DFT results

| Compound | Case | Functional | Remark | Result |
|---|---|---|---|---|
| Ir(CH2CHCH2)3_ads → Ir(CH2CHCH2)2_ads + CH2CHCH2_ads on the Ir(111) slab (areal density of preadsorbed CH2CHCH2 = 3.1 nm⁻²) | 1.61 nm² surface supercell | RPBE//rev-vdW-DF2 | the reactant is unbound in this method, so this means little | intrinsic activation energy of the surface step, from the adsorbed reactant 0.38 eV |
| reaction CoCp(CO)2* → Co(cyclo[CCHCHCHCH])(CO)2* + H* on Si-terminated CoSi2(111) precovered with 2.7 N(CH3)2 per nm² | 1.49 nm² surface supercell | rev-vdW-DF2 | this method missed its lab check on clean surfaces' barriers | intrinsic activation energy of the surface step, from the adsorbed reactant 1.21 eV; transition-state energy referenced to the vapor-phase reactant 0.00 eV; E_TS(covered) − E_TS(clean), both relative to the gas phase 0.53 eV |
| *CH2CHCHN(CH2)CH2 decomposition to *CH2NCH2 + *CH2CHCH over the Si-terminated (111) facet of NiSi2 already covered by 7.8 O adatoms per nm² | 1.15 nm² surface supercell | optB88-vdW//rev-vdW-DF2 | the same calculation in rev-vdW-DF2 missed its lab check on clean surfaces' barriers; the surface itself rearranges; the layer rearranges into a lower form than its reference; an adsorbed state may be short-lived; the layer has a lower arrangement that the search missed; counts from the reactant's rearranged layer; the search may have missed a lower arrangement of the layer; may include a further rebuilding of the surface | intrinsic activation energy of the surface step, from the adsorbed reactant 1.57 eV |
| dissociation of adsorbed SiBrI2 into adsorbed SiI2 and adsorbed Br on the Si-terminated (021) surface of C49-TiSi2 (indexed with a < c < b) | - | RPBE//rev-vdW-DF2 | the surface itself rearranges; an adsorbate has partly split | intrinsic activation energy of the surface step, from the adsorbed reactant 0.48 eV |
| Ru(CH3C(CH2)CH3)Cl3* → RuCl3* + CH3C(CH2)CH3* on the Al/Ru-terminated RuAl(110) surface | - | r2SCAN+rVV10//rev-vdW-DF2 | the same calculation in rev-vdW-DF2 missed its lab check; the barrier may be far too high, as the path may not begin at the reactant's lowest pose; the slab's lower magnetic state isn't used | intrinsic activation energy of the surface step, from the adsorbed reactant 0.52 eV |
| the reaction Cu(dmap)2* → Cu(dmap)* + dmap* on Al-terminated θ-CuAl2(001) precovered with 21.9 Cu per nm² | 1.83 nm² cell, dmap: 1-dimethylamino-2-propoxide | rev-vdW-DF2 | this method missed its lab check on clean surfaces' barriers; the surface itself rearranges; a bond is so stretched that an adsorbate may be little more than its pieces; the layer has a lower arrangement that the search missed; the saddle has no imaginary mode on a rigid slab; the layer rearranges into a lower form than its reference; the layer is metastable | intrinsic activation energy of the surface step, from the adsorbed reactant 0.30 eV |
| transfer of one hydrogen atom from CH3OH* to the surface, leaving CH3O*, on Rh(211) initially covered with 1.7 EtCp groups/nm² | 1.78 nm² surface supercell | RPBE//rev-vdW-DF2 | - | intrinsic activation energy of the surface step, from the adsorbed reactant 0.73 eV; E_TS − E(separately adsorbed products) 1.15 eV |
| reaction Hf(N(CH3)2)3(NH2)* → Hf(N(CH3)2)3(NH)* + H* on Hf/N-terminated HfN(100) | - | optB88-vdW//rev-vdW-DF2 | the same calculation in rev-vdW-DF2 missed its lab check | intrinsic activation energy of the surface step, from the adsorbed reactant 1.27 eV |
| elementary step HCHO* → HCO* + H* on C2H5-covered Ru(0001) with 5.9 preadsorbed C2H5 per nm² | 1.02 nm² surface supercell | optB88-vdW//rev-vdW-DF2 | the same calculation in rev-vdW-DF2 missed its lab check on clean surfaces' barriers | intrinsic activation energy of the surface step, from the adsorbed reactant 0.22 eV; E_TS(covered) − E_TS(clean), both relative to the gas phase 0.53 eV |
| HI_ad → H_ad + I_ad on WSi2(112) (tetragonal, Si termination, preadsorbed F at 14.5 nm⁻²) | 1.24 nm² surface supercell | RPBE//rev-vdW-DF2 | the surface itself rearranges; the layer rearranges into a lower form than its reference; the layer has a lower arrangement that the search missed; counts from the reactant's rearranged layer; the top may be too high, as its layer is in a higher form than the reactant's; may include a further rebuilding of the surface | intrinsic activation energy of the surface step, from the adsorbed reactant 1.31 eV |
| AlH2F* → AlHF* + H* step on Al-terminated D0₂₃-ZrAl3(110) | - | optB88-vdW//rev-vdW-DF2 | the same calculation in rev-vdW-DF2 missed its lab check | intrinsic activation energy of the surface step, from the adsorbed reactant 0.28 eV; transition-state energy referenced to the vapor-phase reactant -1.72 eV |
| the reaction Si2Cl6* → SiCl2SiCl3* + Cl* on Si-terminated IrSi(011) (axes b < a < c) precovered with 7.6 Si per nm² | 1.57 nm² cell | RPBE//rev-vdW-DF2 | the reactant is unbound in this method, so this means little | intrinsic activation energy of the surface step, from the adsorbed reactant 0.63 eV |
| Cl loss from adsorbed IrCl(CO)3 to give Ir(CO)3* and Cl* on the Al/Ir termination of IrAl(110) after preadsorption of 5.9 CH3/nm² | 1.02 nm² surface supercell | optB88-vdW//rev-vdW-DF2 | the same calculation in rev-vdW-DF2 missed its lab check on clean surfaces' barriers; the saddle has no imaginary mode on a rigid slab | intrinsic activation energy of the surface step, from the adsorbed reactant 0.32 eV; transition-state energy referenced to the vapor-phase reactant -2.17 eV |
| the reaction cyclo[CH(SiCl)CHCHCHCH]* → (Cp)* + SiCl* on Si-terminated HfSi(210) (axes b < c < a) | - | RPBE//rev-vdW-DF2 | the saddle has no imaginary mode on a rigid slab | intrinsic activation energy of the surface step, from the adsorbed reactant 0.71 eV |
| reaction AlI3* → AlI2* + I* on Al/Sc-terminated Al3Sc(111) precovered with 2.5 (MeCp) per nm² | 2.03 nm² surface supercell | r2SCAN+rVV10//rev-vdW-DF2 | the same calculation in rev-vdW-DF2 missed its lab check on clean surfaces' barriers; the surface itself rearranges; it may split as it lands; may include a further rebuilding of the surface | intrinsic activation energy of the surface step, from the adsorbed reactant 0.10 eV |
| reaction SiN(CH3)2* → N(CH3)2* + Si* on Mo/Si-terminated tetragonal MoSi2(110) | - | rev-vdW-DF2 | this method missed its lab check | intrinsic activation energy of the surface step, from the adsorbed reactant 0.60 eV |